Simulation summary

Formula & Space group & Case & Theory & Static permittivity \\
\hline
Cd₂Mg₂S₃Se & Pmm2 & under 3 GPa & r2SCAN & 7.3 \\